DFT results

Ba₂Li₂PSb in P6̄m2, No. 187 by PET-OMat-S (machine-learned potential) -> C44 26.38 GPa, Poisson's ratio ν_H in the Hill approximation 0.212, longitudinal wave speed c_L in a polycrystal 3.933 km s⁻¹, transverse wave speed c_T in a polycrystalline solid 2.378 km s⁻¹, Debye temperature (elastic) 254.5 K
MgPd2Zn in P4/mmm, (110) surface, 4.2 Å film by LDA -> vacuum work function 4.21 eV
TaAt₄ in C2/m, No. 12 by rVV10 -> formation energy from the elements -0.38 eV atom⁻¹
IrHfCa(100) in P4/nmm, No. 129, 11.2 Å slab by vdW-DF-C09 -> vacuum work function 2.69 eV
Cu₂GeTe₃(010) in Imm2, No. 44, 18.8 Å slab by HSE12s -> vacuum work function 4.87 eV
Zn₃MgSe₂Te₂ in Cmm2, No. 35 by rev-vdW-DF2 (remark: doubtful: it includes the strain energy of another functional's geometry) -> formation energy from the elements -0.64 eV atom⁻¹
InGa3Al4Se8 in P3m1, Fe substituting for Ga (site 3 of 3), 1 in 9 by HSE06+D3(BJ) -> calculated highest occupied to lowest unoccupied eigenvalue gap 1.151 eV, net spin magnetisation per cell 3 μ_B, largest local magnetic moment (spin contribution) 3.260 μ_B
Pt₄Ni₃Co in P1, No. 1 by PBEsol -> volume per atom 12.9 A^3/atom
VRh3 in Pm-3m, Ti substituting for V, 1 in 8 by PBEsol -> D(E) averaged from about 0.4 eV below to about 0.4 eV above E_F 0.717 states/eV per atom
Zn₂Pd₈Pt(100) in C2/m, No. 12, 20.1 Å slab by r2SCAN -> D(E) averaged from about 0.2 eV below to about 0.2 eV above E_F 1.091 states/eV per atom
LaPtGaN in P4/nmm, neutral Ga-on-Pt antisite, 32-atom cell by TPSS -> D(E) averaged from about 0.4 eV below to about 0.4 eV above E_F 0.338 states/eV per atom
BaIrSbO6 in P312, (11-20) surface, 8.0 Å film by r²SCAN+D3(BJ) (remark: doubtful: it includes the strain energy of another functional's geometry) -> surface energy γ 1.10 J/m2
Cd3ZnSTe3 in Amm2, neutral Te-on-S antisite, 32-atom cell, from the pure elements by PBEsol -> ΔE_f 0.08 eV
NiKCl₃ in C2/m, No. 12 by SevenNet-0 (machine-learned potential) (remark: doubtful: it relaxed to a cell whose proportions differ from the given one's by over 8%) -> Debye temperature (elastic) 145.0 K
Ag₃PSe₄ in I4̄2m, No. 121 by PET-OMAD-S (machine-learned potential) -> K_0 56 GPa
MgCd4S5 in R3m, (11-20) surface, 8.2 Å film by r2SCAN -> IP 6.34 eV
MgZr4Rh5 in P4/mmm by r2SCAN -> formation energy from the elements -0.81 eV atom⁻¹
Al₃AuNi₄ in P4/mmm, No. 123, neutral gold vacancy, 32-atom cell, μ_i = μ_i(pure element) by MACE-MPA-0 (machine-learned potential) -> ΔE_f 1.64 eV
ScGe₂TaO₈ in I4̄m2, No. 119, oxygen-site chlorine (site 1 of 2), 1-in-32 replacement by PBEsol -> net spin magnetisation per cell 1 μ_B, largest local magnetic moment (spin contribution) 0.124 μ_B
Ba6GaSb2 in P31m, neutral Sb vacancy, 27-atom cell, from the pure elements by r2SCAN -> ΔE_f 3.88 eV
CrSCl in Pmmn, No. 59, sheet, 1 layer thick by PBEsol+SOC -> IP 6.14 eV
Mg₂BaSi₂(100) in I4/mmm, No. 139, 13.8 Å slab by PBEsol -> surface energy γ 0.95 J/m2
CuCsF₃ in I4/mcm, No. 140 by LDA -> D(E) averaged from about 0.4 eV below to about 0.4 eV above E_F 0.219 states/eV per atom
Al₂CaTe₄(100) in P4/nbm, No. 125, 12.0 Å slab by r²SCAN+D4 -> IP 5.88 eV